At the DFT-r2SCAN level, CuTiSb in Cmcm shows a density of 7.61 g/cm³, an energy above competing phases of 175 meV/atom, a cohesive energy of 3.91 eV/atom and a states at Fermi level of 0.34 per eV per atom.
At the DFT-PBE level, YB6 in Pm-3m shows a shear modulus of 78 GPa and a Young's modulus of 203 GPa. As measured, it has a Young's modulus of 383 GPa.
At the DFT-PBE level, LiYPdPb in F-43m shows a calculated least direct gap of 0.67 eV.
According to r2SCAN+U, Mg2VO4 in I41/amd (remark: the magnetic order is undecided) has a magnetic moment of 0.14 μB per atom.
According to DFT-HSE06, Fe2O3 in C2/c has a formation energy of -1.73 eV per atom. In the lab, Fe2O3 (hematite, R-3c) shows a formation enthalpy of -196.5 kcal/mol (298 K).
At the G₀W₀@r2SCAN level, FeRb3F6 in Fm-3m shows a least direct gap within one spin by G0W0 from r2SCAN of 8.28 eV, a splitting of the conduction edge between the spins by G0W0 from r2SCAN of 1.22 eV, a band gap by G0W0 from r2SCAN of 6.82 eV and a splitting of the valence edge between the spins by G0W0 from r2SCAN of 1.94 eV.
According to DFT-PBE, AlBa2SbO6 in Fm-3m has a formation energy of -2.41 eV per atom.
At the DFT-r2SCAN level, PdNiGe2 in Pmn2_1 shows a volume of 14.8 Å³ per atom.
At the r2SCANh level, CaLiN in Pnma shows a magnetic moment of 0.00 μB per atom.
At the r2SCAN+U+rVV10 level, YNiMnO4 in P21 shows a magnetic moment of 0.29 μB per atom.
At the DFT-r2SCAN level, MnCuLiSe2 in P2/m shows a spin polarisation of a current along its best direction of 0.0 %, a largest altermagnetic splitting of 0.00 eV and a mean altermagnetic splitting of 0.000 eV.
According to DFT-r2SCAN, Li12O7 in Cmmm has a magnetic moment of 0.00 μB per atom.
According to r2SCAN+U, CrAlGa2O6 in Cmc2_1 has a largest atomic moment of 2.41 μB, a magnetisation of 0.00 T and a lead of parallel spins over the best other order of -8 meV per magnetic atom.
At the r2SCANh level, scheelite-type ReCsO4 shows a formation energy of -2.01 eV per atom. In the lab, ReCsO4 (Pnma) shows a formation enthalpy of -1076 kJ/mol (298 K).
At the DFT-r2SCAN level, Sr3Au8Sn3 in Immm shows a calculated band gap of 0.00 eV.
According to G₀W₀@r2SCAN, cubic perovskite SrCsCl3 (start: r²SCAN) has a least direct gap by G0W0 from r2SCAN of 8.40 eV and an excess of the least direct gap over the band gap by G0W0 from r2SCAN of 0.19 eV.
According to DFT-HSE06, CsSbTeSe in Pm has a calculated least direct gap of 0.85 eV.
According to DFT-HSE06, Rb2SF6 in Pc has a calculated band gap of 6.69 eV.
At the r2SCAN+rVV10 level, P8Cl in C2/m shows a volume of 20.8 Å³ per atom.
At the DFT-r2SCAN level, HgCuPS4 in I-4 shows a magnetic moment of 0.00 μB per atom.
At the r2SCAN+U level, MoGdSr2O6 in P2_1/c shows a density of 6.14 g/cm³ and an energy above competing phases of 2 meV/atom.
According to DFT-r2SCAN, GaAuFe6 in R-3m has a magnetic moment of 2.08 μB per atom.
At the DFT-r2SCAN level, Ni4Nb3Sb4 in P-43m shows a magnetic moment of 0.12 μB per atom.
According to r2SCAN+rVV10, PtPdCsSe3 in C2/m has a formation energy of -0.75 eV per atom.
According to r2SCAN+D3, defect chalcopyrite ZnGa2Se4 in I-4 has a volume of 23.7 Å³ per atom.
According to DFT-r2SCAN, ordered Cs0.5Na0.5AsO3 in C2 has an electronic permittivity by r2SCAN of 2.41.
At the DFT-PBE level, InIrCe in P-62m shows a shear modulus of 33.2 GPa and a Young's modulus of 91 GPa.
According to r2SCAN+rVV10, MgCl2 in Pa-3 has a magnetic moment of 0.00 μB per atom.
At the a learned potential, on a structure that the potential relaxed and DFT didn't level, Mn6Y2O9 in C2/m shows a volume by a learned potential, on a structure that it relaxed and DFT didn't of 12.13 Å³ per atom, a formation energy by a learned potential, on a structure that it relaxed and DFT didn't of -2.553 eV per atom and an energy above rivals by a learned potential, on a structure that it relaxed and DFT didn't of 60 meV per atom.
According to DFT-HSE06, Tl4RbBr5 in R-3m has a calculated least direct gap of 3.15 eV.
According to r2SCAN+rVV10, KPdAlBr6 in P-1 has a magnetic moment of 0.00 μB per atom.
According to r2SCAN+U, FeMnSr2O6 in Cc has a magnetic moment of 0.00 μB per atom.